DFT results

Within Boltzmann transport at a constant relaxation time (r2SCAN's bands fitted to HSE06's, with spin-orbit coupling), AgGa3Sb2Te2 (P-4m2) (temperature: 900, bands: hse06, doping: 19) is found to have a thermoelectric power from the band structure alone for 10¹⁹ holes/cm³ at 900 K of 325 μV K⁻¹, a m*_cond (10¹⁹ holes/cm³, 900 K) of 0.53 m0, a Fermi surface complexity factor at a hole concentration of 10¹⁹ cm⁻³ and 900 K of 1.4, a power factor S²σ at optimal hole doping at 900 K for a relaxation time of 10 fs of 26.5 μW/(cm K²), a p-type PF_max (best axis, 900 K, τ = 10 fs) of 40.8 μW/(cm K²) and a best-to-worst-axis S²σ ratio at 900 K, at the hole concentration that maximizes the best-axis S²σ of 32.1. Cu6TaNbTe8 (F-43m) (temperature: 900, bands: hse06, doping: 19) was studied in Boltzmann transport at a constant relaxation time (r2SCAN's bands fitted to HSE06's, with spin-orbit coupling), where its thermoelectric power from the band structure alone for 10¹⁹ holes/cm³ at 900 K equals 431 μV K⁻¹, its m*_cond (10¹⁹ holes/cm³, 900 K) equals 0.62 m0, its Fermi surface complexity factor at a hole concentration of 10¹⁹ cm⁻³ and 900 K equals 1.9, its power factor S²σ at optimal hole doping at 900 K for a relaxation time of 10 fs equals 34.1 μW/(cm K²), its p-type PF_max (best axis, 900 K, τ = 10 fs) equals 34.1 μW/(cm K²) and its best-to-worst-axis S²σ ratio at 900 K, at the hole concentration that maximizes the best-axis S²σ equals 1.0. Within Boltzmann transport at a constant relaxation time (r2SCAN's bands fitted to HSE06's, with spin-orbit coupling), NaZn2AlTe4 (I-42m) (temperature: 900, bands: hse06, doping: 19) is found to have a thermoelectric power from the band structure alone for 10¹⁹ holes/cm³ at 900 K of 466 μV K⁻¹, a m*_cond (10¹⁹ holes/cm³, 900 K) of 1.00 m0, a Fermi surface complexity factor at a hole concentration of 10¹⁹ cm⁻³ and 900 K of 1.4, a power factor S²σ at optimal hole doping at 900 K for a relaxation time of 10 fs of 27.9 μW/(cm K²), a p-type PF_max (best axis, 900 K, τ = 10 fs) of 28.6 μW/(cm K²) and a best-to-worst-axis S²σ ratio at 900 K, at the hole concentration that maximizes the best-axis S²σ of 1.0. AgCu3O2 (R-3m, no. 166) (temperature: 900, bands: hse06, doping: 19) was studied in Boltzmann transport at a constant relaxation time (r2SCAN's bands fitted to HSE06's, with spin-orbit coupling), where its thermoelectric power from the band structure alone for 10¹⁹ holes/cm³ at 900 K equals 585 μV K⁻¹, its m*_cond (10¹⁹ holes/cm³, 900 K) equals 2.13 m0, its Fermi surface complexity factor at a hole concentration of 10¹⁹ cm⁻³ and 900 K equals 1.8, its power factor S²σ at optimal hole doping at 900 K for a relaxation time of 10 fs equals 62.6 μW/(cm K²), its p-type PF_max (best axis, 900 K, τ = 10 fs) equals 76.5 μW/(cm K²) and its best-to-worst-axis S²σ ratio at 900 K, at the hole concentration that maximizes the best-axis S²σ equals 2.2.